Computed values

Compound, Symmetry, Theory, Result
RbSc5Te8, "C2/m, monoclinic", r2SCAN+rVV10, "rms displacement at 298 K (Te, a) 0.103 Å; rms displacement at 298 K (Te, b) 0.099 Å; rms displacement at 298 K (Te, c) 0.104 Å"
La3OZn, "Imma, orthorhombic", r2SCAN+rVV10, "rms displacement at 298 K (O, a) 0.097 Å; rms displacement at 298 K (O, b) 0.105 Å; rms displacement at 298 K (O, c) 0.102 Å"
Be2Se3Zn, "Cc, monoclinic", r²SCAN, "rms displacement at 298 K (Zn, a) 0.097 Å; rms displacement at 298 K (Zn, b) 0.098 Å; rms displacement at 298 K (Zn, c) 0.100 Å; rms displacement at 298 K (Be, a) 0.096 Å; rms displacement at 298 K (Be, b) 0.095 Å; rms displacement at 298 K (Be, c) 0.097 Å"
LaCO, C2/m, r²SCAN, "rms displacement at 298 K (La, a) 0.072 Å; rms displacement at 298 K (La, b) 0.075 Å; rms displacement at 298 K (La, c) 0.081 Å; rms displacement at 298 K (C, a) 0.108 Å; rms displacement at 298 K (C, b) 0.127 Å; rms displacement at 298 K (C, c) 0.097 Å"